Simulation summary

tetragonal Ni$_2$CeP$_2$ (space group I4/mmm), ε$_{biax}$ = -1.6% in the (100) plane | r2SCAN meta-GGA | volume 14.1 Å^3/atom
tetragonal CsMg$_4$SbBi$_2$ (space group P4/mmm) | mBEEF | volume 33.5 Å^3/atom
monoclinic Hg$_3$Zn$_2$S$_2$Te$_3$ (space group Cm) | MACE-MPA-0 (machine-learned potential) | volume 29.8 Å^3/atom
triclinic Pt$_{14}$VNb (space group P$\bar{1}$) | HSE06 hybrid DFT | volume 15.1 Å^3/atom